r2SCAN+rVV10 predicts that KLiI2 [P63/mmc] has a density ρ of 3.63 g/cm3, a formation energy with respect to competing phases of 42 meV per atom and a cohesive energy of 2.84 eV per atom.
r2SCAN+rVV10 gives Li₂MoO₄ [C2/c] a density ρ of 4.20 g/cm3, a formation energy with respect to competing phases of 33 meV per atom and a cohesive energy of 5.25 eV per atom. When Li2MoO4 (R-3) is measured, the density is 3.03 g/cm³ (single crystal).
r²SCAN predicts that HfBeZn [P-6m2] has a density ρ of 9.46 g/cm3, a cohesive energy of 4.11 eV per atom and a DOS(EF) of 0.198 per eV per atom.
PBEsol gives CaAl2O(BO3)2 [R32] a density ρ of 2.40 g/cm3.